one Au atom on free-standing pristine monolayer h-BN, at 2% biaxial tension, where it lands, in a periodic sheet of 72 atoms
functional: r2SCAN+rVV10
top filled electronic level, measured from the vacuum level on the side where the atom sits: -5.33 eV
E_LUMO vs. vacuum level on the side with the atom: -3.89 eV

one Sn atom on free-standing monolayer GaSe with one Se vacancy in the upper face, where it lands from above, in a periodic sheet of 63 atoms
functional: r2SCAN+rVV10
top filled electronic level, measured from the vacuum level on the side where the atom sits: -5.53 eV
E_LUMO vs. vacuum level on the side with the atom: -4.72 eV

isolated Fe atom on defective free-standing ML 1T-SnS2 (one V_S, upper S sublayer), where it lands from above, in a periodic sheet of 47 atoms
functional: HSE06+rVV10 on r2SCAN+rVV10 geometries
top filled electronic level, measured from the vacuum level on the side where the atom sits: -5.96 eV
E_LUMO vs. vacuum level on the side with the atom: -5.16 eV

single Ga atom on freestanding 1H-phase WS2 monolayer with two S vacancies on opposite faces at nearest sites, where it lands, in a periodic sheet of 79 atoms
functional: HSE06+rVV10 on r2SCAN+rVV10 geometries
top filled electronic level, measured from the vacuum level on the side where the atom sits: -5.26 eV
E_LUMO vs. vacuum level on the side with the atom: -4.38 eV

W/h-BN free-standing monolayer with a pentagon-heptagon grain boundary, tilt angle 21.8°, homoelemental N-N bonds (one W atom), where it lands from above, in a periodic sheet of 96 atoms
functional: r2SCAN+rVV10
remark: the cell has a second, opposite boundary
top filled electronic level, measured from the vacuum level on the side where the atom sits: -3.87 eV
E_LUMO vs. vacuum level on the side with the atom: -2.21 eV

single Ta atom on freestanding 1H-phase MoS2 monolayer with two S vacancies on opposite faces at nearest sites, where it lands, in a periodic sheet of 79 atoms
functional: HSE06+rVV10 on r2SCAN+rVV10 geometries
top filled electronic level, measured from the vacuum level on the side where the atom sits: -5.45 eV
E_LUMO vs. vacuum level on the side with the atom: -4.28 eV

one yttrium atom on an unsupported, defect-free monolayer of 1T-PtSe2, where it lands, in a periodic sheet of 48 atoms
functional: r2SCAN+rVV10
top filled electronic level, measured from the vacuum level on the side where the atom sits: -4.73 eV
E_LUMO vs. vacuum level on the side with the atom: -4.36 eV

one Ca atom on free-standing monolayer h-BN with a divacancy, where it lands, in a periodic sheet of 70 atoms
functional: r2SCAN+rVV10
top filled electronic level, measured from the vacuum level on the side where the atom sits: -4.47 eV
E_LUMO vs. vacuum level on the side with the atom: -1.79 eV

one In atom on free-standing pristine monolayer GaSe, where it lands, in a periodic sheet of 64 atoms
functional: HSE06+rVV10 on r2SCAN+rVV10 geometries
top filled electronic level, measured from the vacuum level on the side where the atom sits: -3.71 eV
E_LUMO vs. vacuum level on the side with the atom: -3.19 eV

one potassium atom on an unsupported, defect-free monolayer of 1T-HfS2, where it lands, in a periodic sheet of 48 atoms
functional: r2SCAN+rVV10
remark: the spin state depends on the k-mesh
top filled electronic level, measured from the vacuum level on the side where the atom sits: -3.94 eV
E_LUMO vs. vacuum level on the side with the atom: -3.87 eV

isolated manganese atom on a free-standing hexagonal BN monolayer with a quadruple vacancy, formed by removing one B atom and the three atoms bonded to it, where it lands, in a periodic sheet of 68 atoms
functional: r2SCAN+rVV10
top filled electronic level, measured from the vacuum level on the side where the atom sits: -3.38 eV
E_LUMO vs. vacuum level on the side with the atom: -2.41 eV

Cd single atom on defective free-standing 1H-MoSe2 monolayer with one missing Mo atom, where it lands, in a periodic sheet of 80 atoms
functional: HSE06+rVV10 on r2SCAN+rVV10 geometries
top filled electronic level, measured from the vacuum level on the side where the atom sits: -5.65 eV
E_LUMO vs. vacuum level on the side with the atom: -4.92 eV